When C6H18N8O6Se2 (P-1) is calculated with r²SCAN+D3(BJ), the enthalpy of formation is -0.53 eV/atom. When NiMoO3 (R-3, rhombohedral) is calculated with DFT-HSE06, the total magnetic moment per atom is 0.20 μ_B/atom. We ran DFT-r2SCAN on Sc2SiO (R-3m, rhombohedral) and found that its density is 3.764 g/cm³, its average nearest-neighbor distance is 2.377 Å, its a is 3.221 Å, its lattice parameter c is 19.74 Å and its O-site bond length averaged over the 6 nearest neighbours is 2.256 Å. We ran DFT-r2SCAN on Y2Ni3ZnGe4 (P-4m2) (at 12 GPa) and found that its average volume per atom is 15.0 A^3/atom.